{"formula": "ZnInF5", "sg": "C2/c, No. 15", "case": "neutral In vacancy defect, 28 atoms/cell", "xc": "HSE06", "calculated largest spacing between adjacent energy levels near the Fermi level [eV]": 4.445, "calculated energy of the lowest unoccupied state relative to the highest occupied state [eV]": 0.658, "total spin magnetic moment of the cell [μB]": 3, "maximum site-projected spin moment [μB]": 0.567}
{"formula": "Ge-III", "case": "substitutional Co atom (site 1 of 2), site fraction 1/48", "xc": "HSE06", "calculated largest spacing between adjacent energy levels near the Fermi level [eV]": 0.315, "calculated energy of the lowest unoccupied state relative to the highest occupied state [eV]": 0.000}
{"formula": "SrYCuSe3", "sg": "P21/m", "case": "Sb substituting for Se (next to 1 Cu), 1 in 12", "xc": "HSE06", "calculated largest spacing between adjacent energy levels near the Fermi level [eV]": 1.236, "calculated energy of the lowest unoccupied state relative to the highest occupied state [eV]": 0.000}
{"formula": "ordered ZnS0.5Te0.5", "sg": "P3m1, No. 156", "case": "neutral Te vacancy defect (site 2 of 4), 48 atoms/cell", "xc": "HSE06", "calculated largest spacing between adjacent energy levels near the Fermi level [eV]": 1.048, "calculated energy of the lowest unoccupied state relative to the highest occupied state [eV]": 1.048, "measured": "undoped ZnS0.5Te0.5 (alloy): band gap 2.36 eV"}